First-principles data

We ran PBE+D3(BJ) on the point defect Br$_{S}$ in 2H-tin disulfide [#164] (under +1.6% of biaxial strain in the (0001) plane, 1 in 18) and found that its a-axis length is 3.728 Å, its c lattice constant is 5.846 Å, its average nearest-neighbor distance at the 3-coordinate dopant site is 2.877 Å and its volume change per atom is 2.277 %.
When Ta2SiGe [Pmmm] is calculated with PBE, the a-axis length is 3.891 Å, the lattice constant b is 3.538 Å, the c lattice constant is 4.778 Å, the density ρ is 11.68 g/cc, the nearest-neighbor distance averaged over all atoms is 2.630 Å and the average nearest-neighbor distance around Ta (CN = 4) is 2.630 Å.
We ran PBE+D3(BJ) on alpha-tin monoxide and found that its a-axis length is 3.837 Å, its c lattice constant is 4.758 Å, its density ρ is 6.386 g/cc, its nearest-neighbor distance averaged over all atoms is 2.241 Å and its mean interlayer d-spacing is 4.758 Å. Experimentally, it has a = 3.81 Å (tP4) and a density of 6.25 g/cm³ (tetragonal, PbO (red) type).
When ScSnSbTe4 [R3m] is calculated with rev-vdW-DF2, the a-axis length is 4.279 Å, the c lattice constant is 41.62 Å, the density ρ is 6.008 g/cc, the nearest-neighbor distance averaged over all atoms is 2.991 Å and the mean interlayer d-spacing is 13.87 Å.
When a (0001) film of silicon nitride (about 7 Å thick) is calculated with PBEsol, the a-axis length is 7.648 Å, the nearest-neighbor distance averaged over all atoms is 1.682 Å and the thickness t measured between outermost atomic centres is 6.375 Å.
We ran r2SCAN+rVV10 on I substituting for Te (site 4 of 4) in Sc4GeTe7 [P-3m1] (1 in 21) and found that its a-axis length is 4.150 Å, its c lattice constant is 23.92 Å, its average nearest-neighbor distance at the 6-coordinate dopant site is 3.179 Å and its volume change per atom is 0.398 %.
When In2SeS [P-6m2] is calculated with PBE+D3(BJ), the a-axis length is 3.945 Å, the c lattice constant is 16.41 Å, the density ρ is 5.114 g/cc, the nearest-neighbor distance averaged over all atoms is 2.592 Å and the average nearest-neighbor distance around In (CN = 4) is 2.640 Å.
When In$_{3}$Ga$_{3}$As$_{5}$Sb [#156] is calculated with r2SCAN, the a-axis length is 4.217 Å and the c lattice constant is 20.80 Å.
When Li$_{4}$PtPdGa$_{2}$ [#160] is calculated with PBE, the a-axis length is 4.299 Å and the c lattice constant is 21.08 Å.
We ran PBEsol on F substituting for O (next to 1 Hf and 2 Ti) in HfTiO4 [C2] (25% F) and found that its a-axis length is 5.590 Å, its lattice constant b is 5.590 Å, its c lattice constant is 5.810 Å, its average nearest-neighbor distance at the 3-coordinate dopant site is 2.097 Å and its volume change per atom is 4.524 %.
When InGaAlN$_{3}$ [#156] is calculated with PBEsol, the a-axis length is 3.266 Å and the c lattice constant is 16.08 Å.
When InAlPAs [#156] is calculated with PBE, the a-axis length is 4.108 Å and the c lattice constant is 6.807 Å.
We ran PBEsol on InGaAlP$_{3}$ [#156] and found that its a-axis length is 3.954 Å and its c lattice constant is 19.41 Å.
When SnSi$_{3}$O$_{8}$ [#65] is calculated with r2SCAN, the a-axis length is 6.021 Å, the lattice constant b is 6.212 Å and the c lattice constant is 5.658 Å.
We ran PBEsol on SnGe [P63mc] and found that its a-axis length is 4.309 Å, its c lattice constant is 7.089 Å, its density ρ is 5.574 g/cc, its nearest-neighbor distance averaged over all atoms is 2.642 Å and its d$_{min}$ (non-H atoms only) is 2.642 Å.
When Na$_{2}$LiGa$_{3}$S$_{3}$Se$_{3}$ [#157] is calculated with PBE, the a-axis length is 6.430 Å, the c lattice constant is 6.725 Å, the density ρ is 4.104 g/cc, the nearest-neighbor distance averaged over all atoms is 2.611 Å and the shortest nearest-neighbor distance is 2.535 Å.